{"compound": "TlBa₈InSb₆O₂₄", "space_group": "I4̄m2", "method": "r2SCAN+rVV10", "density [g cm⁻³]": 7.09, "energy above the lowest-energy combination of other phases [meV per atom]": 26, "cohesive energy of the solid [eV atom⁻¹]": 4.99}
{"compound": "Tl₂RuO₄", "space_group": "Pnma", "method": "r2SCAN", "magnetic moment per atom [μ_B/atom]": 0.0}
{"compound": "KTaTe2", "space_group": "P63/mmc", "method": "r2SCAN+rVV10", "density [g cm⁻³]": 7.17, "energy above the lowest-energy combination of other phases [meV per atom]": 89, "cohesive energy of the solid [eV atom⁻¹]": 4.23}
{"compound": "Ta₃Ge", "space_group": "Cmcm", "system": "(131)-oriented surface", "method": "r2SCAN", "electron work function [eV]": 4.2}
{"compound": "In₂Ta₄O₁₁", "space_group": "R3̄c", "system": "(112̄0)-oriented surface", "method": "r2SCAN", "E_surf [J/m^2]": 0.8}
{"compound": "K₂Zn₂As₂Br", "space_group": "I4/mmm", "system": "(105)-oriented surface", "method": "r2SCAN", "E_surf [J/m^2]": 0.3}
{"compound": "ZnGaAl₂", "space_group": "P4/mmm", "system": "(201)-oriented surface", "method": "r2SCAN+rVV10", "electron work function [eV]": 4.3}
{"compound": "CuScInS₄", "space_group": "Imma", "method": "r2SCAN+rVV10", "shear modulus G [GPa]": 24, "elastic modulus (E) [GPa]": 65}
{"compound": "BiSb3SiTe3", "space_group": "P-31m", "system": "no spin", "method": "r2SCAN+rVV10", "E_f [eV atom⁻¹]": -0.1}
{"compound": "V2Mo2O11", "space_group": "C2/m", "method": "Meep, on r2SCAN+U with the gap of HSE06", "extinction ratio of the wire grid at 248 nm [dB]": 47.4, "248 nm transmittance as a wire-grid polarizer [%]": 41}
{"compound": "SrLaZnTl", "space_group": "P4/nmm", "method": "r2SCAN", "remark": "the magnetic order is undecided", "magnetic moment per atom [μ_B/atom]": 0.0}
{"compound": "sulvanite-type Cu3VTe4", "space_group": "P-43m", "system": "(100) surface", "method": "r2SCAN", "valence band maximum below the vacuum level [eV]": 4.4}
{"compound": "CaCu3O4", "space_group": "Pm-3n", "system": "(110) surface", "method": "r2SCAN", "E_surf [J/m^2]": 1.3}
{"compound": "(OF₂)(PF₅)", "space_group": "Pm", "method": "BSE on r2SCAN", "O K-edge linear dichroism [Mb]": 24.10, "BSE core-exciton binding energy of the first O K-edge peak [eV]": 9.3}
{"compound": "MgCdIn₂", "space_group": "P4/mmm", "method": "r2SCAN+rVV10", "current spin polarization P (majority minus minority) [%]": 0.00, "rms group velocity of electrons at the Fermi energy [10⁵ m/s]": 14.38, "smallest principal plasma frequency [eV]": 9.02, "resistivity × mean free path (ρλ) [10⁻¹⁶ Ω m²]": 8.2, "best-axis resistivity scaling figure of merit ρ_0 × λ [10⁻¹⁶ Ω m²]": 7.8, "ρλ along the worst axis [10⁻¹⁶ Ω m²]": 9.0}
{"compound": "V₃Os₅CuGe", "space_group": "R3m", "method": "r2SCAN", "shear modulus G [GPa]": 130, "elastic modulus (E) [GPa]": 342}